First-principles data

Crystal, Symmetry, Functional, ΔE_mix vs. Pm GeSi₂N₄ and Pm GeSn₂N₄ [meV/atom]
Ge2Sn3SiN8, Pm, GGA-PBEsol, 40.13